First-principles data

PdAl4Si (palladium aluminum silicide) (space group #141), (110) surface plane, 4.2 Å film by DFT-HSE06 (remark: doubtful: it includes the strain energy of another functional's geometry) → surface energy per unit area 1.18 J/m2
intermetallic Ti5Ni3 (space group #123), (110) surface plane, 4.2 Å film by DFT-r2SCAN → average nearest-neighbor distance 2.341 Å, vertical distance between the film's topmost and bottommost nuclei 2.281 Å, minimum atomic pair distance r_min 2.331 Å